Simulation summary

Within HSE06, as a correction to r2SCAN+rVV10, the (001) surface of Bi5InO6(NO3)4F2 [P2] (atoms: as cut) is found to have an ionization energy (HSE06) of 9.14 eV and a HSE06 electron affinity of 5.30 eV.

A (114)-oriented surface of Ga8Ho3 [Immm] was studied in r2SCAN meta-GGA, where its E_vac − EF equals 4.1 eV.